trigonal AlZn2BiTe2 (P3m1, #156) / r2SCAN+rVV10 / calculated Eg: 0.89 eV
ThPo7O16 (Fm-3m) / r2SCAN / shear modulus G: 83 GPa / E: 216 GPa
CsBaSb (P-62m) / r2SCAN / formation enthalpy: -0.92 eV per atom
tetragonal AlBe6CuLi (I41md, #109), spin-orbit: if heavy / r2SCAN / r2SCAN resistivity of a square wire of width 8 nm at 300 K, including any spin-orbit correction: 28.6 uOhm cm